When MgHgZn₂Te₄ in I4̄2m, #121 is calculated with DFT-HSE06, the C33 is 60.71 GPa, the C44 is 24.64 GPa, the highest Γ-point phonon frequency of the simulation cell is 265.9 cm^-1, the Voigt-Reuss-Hill Poisson ratio ν_VRH is 0.312, the polycrystalline P-wave velocity is 3.442 km s⁻¹ and the S-wave velocity of the polycrystalline material is 1.800 km s⁻¹.

When HfCuSn in P6̄m2, #187 is calculated with DFT-HSE06, the C33 is 178.5 GPa, the C44 is 75.57 GPa, the Voigt-Reuss-Hill Poisson ratio ν_VRH is 0.265, the polycrystalline P-wave velocity is 4.387 km s⁻¹, the S-wave velocity of the polycrystalline material is 2.482 km s⁻¹ and the Debye temperature from elastic wave velocities is 310.6 K.

We ran DFT-PBEsol on YScSb in P4/nmm and found that its C33 is 159.2 GPa, its C44 is 40.49 GPa, its unscreened plasma energy averaged over polarisation directions is 2.796 eV, its intraband plasma frequency ωp (E ∥ ab) is 3.288 eV, its bare c-axis plasma frequency ωp,c is 1.357 eV and its ρ0λ averaged over transport directions is 19.23 10⁻¹⁶ Ω m².

When YNiSi in P4/nmm, #129 is calculated with DFT-HSE06, the C33 is 150.9 GPa, the C44 is 54.27 GPa, the Voigt-Reuss-Hill Poisson ratio ν_VRH is 0.267, the polycrystalline P-wave velocity is 5.695 km s⁻¹, the S-wave velocity of the polycrystalline material is 3.213 km s⁻¹ and the Debye temperature from elastic wave velocities is 408.5 K.

We ran DFT-HSE06 on Sc₂TiN₃ in I4/mmm, #139 and found that its C33 is 478.9 GPa, its C44 is 196.0 GPa, its Voigt-Reuss-Hill Poisson ratio ν_VRH is 0.194, its polycrystalline P-wave velocity is 10.15 km s⁻¹, its S-wave velocity of the polycrystalline material is 6.256 km s⁻¹ and its Debye temperature from elastic wave velocities is 937.1 K.

We ran DFT-HSE06 on La₂PtMgN in P4/mmm, #123 and found that its C33 is 161.2 GPa, its C44 is 45.78 GPa, its Voigt-Reuss-Hill Poisson ratio ν_VRH is 0.279, its polycrystalline P-wave velocity is 4.387 km s⁻¹, its S-wave velocity of the polycrystalline material is 2.429 km s⁻¹ and its Debye temperature from elastic wave velocities is 290.2 K.

We ran DFT-PBEsol on Ti₄NiZn in P4/mmm, #123 and found that its C33 is 151.2 GPa, its C44 is 88.18 GPa, its unscreened plasma energy averaged over polarisation directions is 3.292 eV, its intraband plasma frequency ωp (E ∥ ab) is 3.626 eV, its bare c-axis plasma frequency ωp,c is 2.494 eV and its ρ0λ averaged over transport directions is 13.84 10⁻¹⁶ Ω m².

We ran DFT-PBEsol on RbNaPtF6 in P312 and found that its C33 is 26.70 GPa, its C44 is 11.71 GPa, its Voigt-Reuss-Hill Poisson ratio ν_VRH is 0.323, its polycrystalline P-wave velocity is 2.856 km s⁻¹, its S-wave velocity of the polycrystalline material is 1.462 km s⁻¹ and its Debye temperature from elastic wave velocities is 184.4 K.

When Ta₄Nb₃ in I4/mmm, #139 is calculated with DFT-PBEsol, the C33 is 279.9 GPa, the C44 is 50.58 GPa, the Voigt-Reuss-Hill Poisson ratio ν_VRH is 0.371, the polycrystalline P-wave velocity is 4.477 km s⁻¹, the S-wave velocity of the polycrystalline material is 2.024 km s⁻¹ and the Debye temperature from elastic wave velocities is 261.3 K.

When RbAgS in P6₃/mmc, #194 is calculated with DFT-PBEsol, the C33 is 42.27 GPa, the C44 is 15.70 GPa, the Voigt-Reuss-Hill Poisson ratio ν_VRH is 0.269, the polycrystalline P-wave velocity is 3.656 km s⁻¹, the S-wave velocity of the polycrystalline material is 2.055 km s⁻¹ and the Debye temperature from elastic wave velocities is 229.5 K.

When Cd₂CoSn in P6₃/mmc, #194 is calculated with DFT-r2SCAN, the C33 is 138.5 GPa, the C44 is 40.46 GPa, the Voigt-Reuss-Hill Poisson ratio ν_VRH is 0.317, the polycrystalline P-wave velocity is 4.062 km s⁻¹, the S-wave velocity of the polycrystalline material is 2.105 km s⁻¹ and the Debye temperature from elastic wave velocities is 264.1 K.

We ran DFT-PBEsol on Nb2WMo2 in I4/mmm and found that its C33 is 422.3 GPa, its C44 is 81.52 GPa, its unscreened plasma energy averaged over polarisation directions is 7.622 eV, its intraband plasma frequency ωp (E ∥ ab) is 7.881 eV, its bare c-axis plasma frequency ωp,c is 7.073 eV and its ρ0λ averaged over transport directions is 7.127 10⁻¹⁶ Ω m².